Calculated properties

1. zirconium platinum germanide ZrPt₇Ge₂ (space group #139): r2SCAN field gradient Vzz (Zr) -1.36 ×10²¹ V/m², field gradient's asymmetry (Zr) 0.00, quadrupole coupling size (Zr) 5.80 MHz, highest NQR line (Zr) 1.74 MHz, field gradient Vzz (Ge) 0.51 ×10²¹ V/m², field gradient's asymmetry (Ge) 0.00
2. Sr3BiFe2O9 (space group P-3m1): r2SCAN+U field gradient Vzz (Bi) -2.46 ×10²¹ V/m², field gradient's asymmetry (Bi) 0.00, quadrupole coupling size (Bi) 25.1 MHz, highest NQR line (Bi) 4.19 MHz, field gradient Vzz (Fe) 0.01 ×10²¹ V/m²
3. actinium bismuth oxide Ac₆BiO₁₂ (space group #148): r2SCAN field gradient Vzz (Bi) 14.9 ×10²¹ V/m², field gradient's asymmetry (Bi) 0.00, quadrupole coupling size (Bi) 152 MHz, highest NQR line (Bi) 25.4 MHz, field gradient Vzz (Ac) 23.3 ×10²¹ V/m², field gradient's asymmetry (Ac) 0.88
4. C₆H₁₈CoHgN₄S₅Sb₂ (space group #2): r2SCAN+rVV10 field gradient Vzz (Co) -5.33 ×10²¹ V/m², field gradient's asymmetry (Co) 0.29, quadrupole coupling size (Co) 54.2 MHz, highest NQR line (Co) 11.5 MHz